Calculated properties

We ran HSE06 ΔSCF on r2SCAN+rVV10 geometries on a surface Zn atom (bonded to 3 O, and to O of the adsorbate; 1.3 Å below the adsorbate-free surface's top heavy atom) beside reacted H2O2 (split into HO2 (on Zn) and H (on O)) on clean amorphous InGaZnO4 (coverage 0.86 per nm²) (remark: its lab check passed, but had no case like this; one small patch, and a learned potential made the glass; its calibration, in a metal, may not carry over; other products may be lower) and found that its Zn 2p3/2 BE (vs. E_vac of the adsorbate-free surface, one-point calibration to experiment) is 1027.89 eV.